crystal & space group & system & method & remark & result \\
\hline
IGZO & #160 & B replacing Zn, ordered host, 1×10²⁰ defects per cm³ in charge state +1, excluding free-carrier scattering & HSE06 (partly with r2SCAN force constants) + T-matrix and Boltzmann transport & the same calculation in r2SCAN missed its lab check on dopants that give free carriers; the defect's scattering is probably a little low; the real, disordered material conducts heat much less well & mean phonon relaxation rate due to defect scattering at 0.5 THz 0.041 ns⁻¹; mean phonon relaxation rate due to defect scattering at 1 THz 1.0 ns⁻¹ \\
unfunctionalized GaN(10-10) & - & ordered monolayer of the carboxylic acid C7H5F9O2 (R-COOH → RCOO* + H*, R = 1H,1H,2H,2H-perfluorohexyl, H* on a surface anion), molecules packed at 2.43 per nm², 2 to a cell & optB88-vdW on rev-vdW-DF2 geometries & this kind of calculation missed its lab check; such changes were mostly too negative & coating-induced vacuum level shift without band bending -0.09 eV \\
H abstraction from one dmpd ligand, Ru(dmpd)2* → Ru(CH3C(CH)CHC(CH2)CH3)(dmpd)* + H*, on NH-covered Ru(0001) (3.8 nm⁻²) & - & 1.59 nm² cell, dmpd: 2,4-dimethylpentadienyl & harmonic transition-state theory on optB88-vdW//rev-vdW-DF2 & the same calculation in rev-vdW-DF2 missed its lab check on clean surfaces' barriers; any barrier to entering the layer is left out; may be too fast, as any rise to the separated fragments isn't counted & decadic logarithm of the reactive sticking coefficient at 300 °C in the absence of blocking by the layer 0.0 \\
additional S atom in a-Ta2N & - & in one cell, at the highest saddle of the easiest endless path, with nearby atoms Ta 2.23, Ta 2.26, Ta 2.30, Ta 2.53, Ta 2.68 Å away & DFT-r2SCAN & a learned potential made the glass; no mode is imaginary here, as the unstable one also moves the host & sulfur vibrational wavenumber in the fixed host (lowest of three modes) 236 cm-1; ν2 of S (fixed host, ν1 ≤ ν2 ≤ ν3) 299 cm-1; vibration frequency of the stiffest of the three sulfur modes in a static host 572 cm-1 \\